Computed values

Calculations on Rb₂LaBiS₄ (P2/m, no. 10) with PBEsol yield a mean high-frequency relative permittivity of 5.998 and a zero-frequency electronic refractive index (directional average) of 2.449.
With PBEsol, we obtain for ZnGa₂Se₃Te (P1, no. 1) (remark: doubtful) a mean high-frequency relative permittivity of 8.839 and a zero-frequency electronic refractive index (directional average) of 2.973.
Calculations on NaLiBaSnO4 (I-4) with PBEsol yield a mean high-frequency relative permittivity of 3.703, a zero-frequency electronic refractive index (directional average) of 1.924 and a birefringence (ne − no) of 0.024.
With PBEsol, we obtain for ordered Sn₀.₇₅Ge₀.₂₅S₂ (P1, no. 1) a mean high-frequency relative permittivity of 6.212 and a zero-frequency electronic refractive index (directional average) of 2.492.
Calculations on NaLiCa₂SbP (Pm, no. 6) with PBEsol (remark: doubtful) yield a mean high-frequency relative permittivity of 6.758 and a zero-frequency electronic refractive index (directional average) of 2.600.
With PBEsol, we obtain for Pb₂ZnSSe₂ (P3m1, no. 156) (remark: doubtful) a mean high-frequency relative permittivity of 8.582 and a zero-frequency electronic refractive index (directional average) of 2.929.
With r²SCAN+D3(BJ), we obtain for In2AlGa3N6 (P1) a mean high-frequency relative permittivity of 5.939 and a zero-frequency electronic refractive index (directional average) of 2.437.
Calculations on Sc3YO6 (R-3) with HLE16 yield a mean high-frequency relative permittivity of 4.241, a zero-frequency electronic refractive index (directional average) of 2.059 and a birefringence (ne − no) of 0.030.